Computed values

[HSE06] tetragonal CrPd5Te (P4/mmm), I_Te defect, 1-in-4 replacement (remark: not the ground state): net spin magnetic moment per cell = 15.37 μB, highest spin moment of any atom = 3.624 μB
[r2SCAN] rhombohedral BaSrSe2O6 (R-3), Sb_Se defect, 1-in-8 replacement: net spin magnetic moment per cell = 1 μB